First-principles data

## layered hexagonal AlN (layers constrained to be planar) doped with 12.5% Mg on the cation sublattice and charge-compensated by 4.17% vacancies on the N sublattice, fully relaxed Al42Mg6N46 supercell, one special quasi-random structure
r2SCAN+rVV10 results
volume per cation site: 19.96 Å³
lattice constant ratio (c/a): 1.245

## polar orthorhombic (Pca21) HfO2 with Ti on 6.25% of the cation sites, clamped to the polar phase's (001) plane at +1% biaxial strain, in its own lowest orientation, one quasi-random Hf30Ti2O64 cell
PBEsol results
remark: not checked against measurements
theoretical VBM–CBM gap (counting any defect levels): 3.0 eV